Calculated properties

According to r2SCAN, vacancy-assisted Mo migration in TiSi2 in Fddd (on Ti's site, paired with a vacancy of Ti, axes a < b < c, rich limits set by the pure elements or spontaneous vacancies, ignoring other compounds) (remark: this method missed its lab check; diffusion in real samples may be far faster) has an activation energy of diffusion with equilibrium vacancies, Ti-rich of 9.28 eV and an activation energy of diffusion with equilibrium vacancies, Si-rich of 7.69 eV.
According to PBEsol on r2SCAN geometries, Na migration by the vacancy mechanism in TiN in Fm-3m (on Ti's site, paired with a vacancy of Ti, rich limits set by the pure elements or spontaneous vacancies, ignoring other compounds) (remark: the same calculation in r2SCAN missed its lab check; diffusion in real samples may be far faster) has an activation energy of diffusion with equilibrium vacancies, Ti-rich of 6.49 eV and an activation energy of diffusion with equilibrium vacancies, N-rich of 3.95 eV.